Computed values

triclinic ZrSn2F8 in P-1; the RPA on parting layers (on PBEsol's orbitals, with r2SCAN+rVV10's spacing and relaxation); RPA exfoliation energy 9.4 meV Å⁻²